compound  case  functional  E_strain [meV/atom]  ⟨σ∥⟩ (tension positive) [GPa]
anatase-type zirconium oxide  +2% biaxial strain in the (001) plane  DFT (r2SCAN)  9.383  5.221